{"compound": "CoPdNi4", "space_group": "P3m1", "system": "(11-20) surface, 3.8 Å film", "method": "hybrid DFT (HSE06)", "calculated band gap [eV]": 0.00}
{"compound": "digallium pentatelluride", "space_group": "C2/m", "system": "freestanding sheet, 1 layer", "method": "DFT (LDA)", "electron affinity [eV]": 4.28}
{"compound": "Hf₆C₃N₂O", "space_group": "C2/m", "system": "(1 0 0) surface, 13.7 Å film", "method": "WC", "work function [eV]": 2.69}
{"compound": "Ti₂HfN₃", "space_group": "P4/nmm", "method": "DFT (r2SCAN)", "lattice constant a [Å]": 3.078, "lattice constant c [Å]": 13.06}
{"compound": "Mg2Ru2Sn", "space_group": "P4/mbm", "system": "(100) surface, 9.9 Å film", "method": "MACE-MPA-0 (machine-learned potential)", "surface energy [J/m2]": 1.30}
{"compound": "PdNb", "system": "thin (101)-oriented layer, about 9 Å thick ({111} on the underlying cubic axes), with Cd for the outermost Nb", "method": "DFT (r2SCAN)", "work function [eV]": 4.26}
{"compound": "C3NH5Br", "space_group": "P-1", "system": "sheet, 1 layer", "method": "optPBE-vdW", "ionization potential [eV]": 6.95}
{"compound": "ordered Ta₁.₅Nb₀.₅Mn", "space_group": "P4/mmm", "system": "(1 0 1) surface, 11.7 Å film", "method": "DFT (PBEsol)", "density of states within about 0.2 eV of the Fermi level [states/eV per atom]": 0.956}
{"compound": "IrCs₂OCl₅", "space_group": "Cmcm", "method": "HISS", "magnetic moment [μB/atom]": 0.22}
{"compound": "Cs4KH5", "space_group": "R-3m", "system": "(11-20) surface, 8.6 Å film", "method": "DFT (PBEsol)", "electron affinity [eV]": 0.83}
{"compound": "ordered Mg₀.₅Hg₀.₅I", "space_group": "R-3m", "system": "(11-20) surface, 6.1 Å film", "method": "sX-LDA", "calculated smallest direct gap [eV]": 2.958}
{"compound": "AuHf₄C₂P", "space_group": "P-6m2", "system": "(11-20) surface, 8.3 Å film", "method": "optPBE-vdW", "remark": "doubtful: it includes the strain energy of another functional's geometry", "surface energy [J/m2]": 2.17}